{"compound": "In-Zn-O in the amorphous phase (In:Zn at. ratio 1:2)", "system": "O atom (bonded to 1 In and 3 Zn; 3.14 Å from the defect) at an O vacancy holding one H (charge -1; as H on metal; the missing O was bonded to 3 Zn; nearest metals Zn at 1.7 Å, Zn at 1.7 Å, Zn at 2.8 Å, Zn at 3.1 Å and In at 3.1 Å)", "method": "HSE06 on r2SCAN geometries", "remark": "such values missed their lab check; a learned potential made the glass; it may ionize in a larger cell; metals trap two of the electrons, and in HSE06 such forms are almost never as stable as charge +1; includes a lasting rearrangement of the glass", "quadrupole coupling C_Q of ¹⁷O [MHz]": 1.90}
{"compound": "amorphous In-Ga-Zn-O (In:Ga:Zn = 1:1:2)", "system": "Zn atom (bonded to 4 O; 3.86 Å from the defect) at interstitial H (charge -1; as H on metal; nearest metals Ga at 1.7 Å, Zn at 2.2 Å, In at 2.2 Å, Zn at 2.8 Å and In at 3.1 Å)", "method": "r2SCAN meta-GGA", "remark": "such values missed their lab check; a learned potential made the glass; usually not the lowest form at this charge", "quadrupole coupling C_Q of ⁶⁷Zn [MHz]": 25.9, "field-gradient asymmetry η": 0.40}
{"compound": "ZrO₂(-111) (monoclinic, clean surface)", "system": "C atom (bonded to 3 H and Si; one of 3 alike) of intact adsorbed SiHMe3, at a coverage of 0.75/nm²", "method": "r2SCAN on r2SCAN+rVV10 geometries", "remark": "at best metastable, as a reacted form is lower", "Bader charge of C (ground state) [e]": -0.75, "Bader charge of C (with the core hole, counting its charge) [e]": -1.41, "adsorbate's gain of Bader electrons with the core hole (which overstates the charge transfer)": 0.09, "range of the initial-state C 1s shifts over the like atoms (highest less lowest) [eV]": 0.27}
{"compound": "epitaxial Al₀.₂₅Ga₀.₇₅N constrained to the in-plane lattice of its GaN(0001) substrate", "system": "N atom (bonded to 4 Ga at 1.94 to 1.96 Å; 3.2 Å from the defect's centre; 4.2 Å into the GaN from the interface at the Ga face (0001) of GaN) at an N vacancy (charge 0; spin moment 1 μB; 4.2 Å into the GaN from the interface at the Ga face (0001) of GaN) in a stack", "method": "PBEsol ΔSCF on HSE06 geometries", "remark": "atoms' shifts narrowly missed their lab check; one small model of the interface; the alloy is an ordered stand-in; the mean of any spin-split line", "core-level N 1s binding-energy shift (relative to the mean line inside the GaN without the defect) [eV]": -0.11}
{"compound": "amorphous InGaZnO₄ with 6.9 OH/nm²", "system": "band of the Ga-O stretch of OH bonded to Ga (the lower in wavenumber of 2 such; one mode per cell) at the reacting site before the step O-H* + O-AlCl2* → (O)2AlCl* + HCl (earlier: AlCl3 monomer binds at O-H and loses Cl as HCl), computational cell 1.2 nm² in area", "method": "r2SCAN+rVV10", "remark": "one small patch, and a learned potential made the glass; other bonds also changed, which the equation doesn't show", "mean length of the stretching bonds [Å]": 1.818, "Cartesian force constant between the bond's two atoms (along the bond) [eV/Å²]": 16.8}
{"compound": "bare TiN(100)", "system": "surface Ti atom (bonded to 5 N, and to Al of the adsorbate; 0.2 Å below the adsorbate-free surface's top heavy atom) beside the adsorbed product of the step AlMe2(OiPr) → AlMe(OiPr)* + Me*, coverage 0.86 per nm²", "method": "r2SCAN ΔSCF on r2SCAN+rVV10 geometries", "remark": "its lab check passed, but had no case like this; the program warned about the relaxation's electronic state; the product may have lower forms", "core-level Ti 2p3/2 binding-energy shift (relative to the substrate's own line) [eV]": -0.35, "initial-state part of the Ti 2p3/2 shift (relative to the substrate's own line) [eV]": -0.44, "final-state (screening) part of the Ti 2p3/2 shift (relative to the substrate's own line) [eV]": 0.09}
{"compound": "rhombohedral gallia (Ga₂O₃)", "space_group": "R-3c, no. 167", "system": "corundum phase, under uniaxial tensile stress in the [2-1-10] direction", "method": "r2SCAN meta-GGA", "remark": "not checked against measurements; in r2SCAN an instability sets in before the peak", "engineering tensile strain at the peak stress [%]": 12.1}
{"compound": "gas-phase ligand exchange Ir(acac)(cod) + TiCl4 → Ir(cod)Cl + Ti(acac)Cl3", "system": "acac: acetylacetonate, cod: 1,5-cyclooctadiene", "method": "ωB97M-V//ωB97X-D3(BJ)", "remark": "not checked against measurements", "transition-state enthalpy at 298 K (relative to the separated reactants, singlet path, step 2 of 2) [kJ/mol]": -3.3}